DFT results

formula	system	functional	bond distance of the new Si-Si bond in the product state [Å]	formed H-Si bond length in the final state (FS) [Å]
Si(001)-(2×1):H surface with SB steps of the rebonded type, bare only at the reaction site	reaction SiHCl3(g) → SiCl3* + H* (dissociative adsorption) at two neighbouring rebonded atoms at a step's foot (bare Si and bare Si), 4.73 nm² supercell	r2SCAN+rVV10	2.32	1.49